{"compound": "trigonal Ir1 Li1 Mn1 O6", "space_group": "P312, #149", "method": "r²SCAN", "remark": "doubtful", "mean atomic volume [Å³/atom]": 10.6}
{"compound": "Co3Pd2", "space_group": "R-3m", "system": "spins alternating (11-20) planes", "method": "r²SCAN", "mean atomic volume [Å³/atom]": 13.1}
{"compound": "trigonal O8 S2 Sc1 Tl1", "space_group": "P-3m1, #164", "method": "MACE-MPA-0 (machine-learned potential)", "mean atomic volume [Å³/atom]": 16.8}
{"compound": "orthorhombic Co1 Ni1 Ru2 Si4 Sr4", "space_group": "Aem2, #39", "method": "r²SCAN", "mean atomic volume [Å³/atom]": 24.2}